Calculations on a substrate-free Hf0.5Zr0.5O2 film 6 cation layers thick, cut parallel to the (110) plane of the tetragonal P42/nmc crystal (planes indexed in a 3.6 × 3.6 × 5.2 Å lattice, alternating hafnium and zirconium planes, NH replacing oxygen at 2 site(s) per 26 Å² on each face) with r2SCAN+rVV10 (remark: not checked against measurements; it may have no barrier to the lower form; only metastable) yield a mean cation Bader charge in cation layer 1 (counted from the surface, mean of both faces) of 2.52 e, a mean cation Bader charge in cation layer 2 (counted from the surface, mean of both faces) of 2.64 e and a mean cation Bader charge in cation layer 3 (counted from the surface, mean of both faces) of 2.68 e.

With r2SCAN+rVV10, we obtain for a free-standing (111) film of 5 cation layers cut from polar orthorhombic (Pca21) HfO2 (polar axis c, with 1 H2O taken up on each face and 1 × (H⁺ taken off on the positive face and H⁺ added on the negative face) per 45 Å² cell) (remark: not checked against measurements) a mean cation Bader charge in cation layer 1 (counted from the polarization's positive face) of 2.64 e, a mean cation Bader charge in cation layer 2 (counted from the polarization's positive face) of 2.66 e, a mean cation Bader charge in cation layer 3 (counted from the polarization's positive face) of 2.67 e, a mean cation Bader charge in cation layer 4 (counted from the polarization's positive face) of 2.67 e and a mean cation Bader charge in cation layer 5 (counted from the polarization's positive face) of 2.65 e.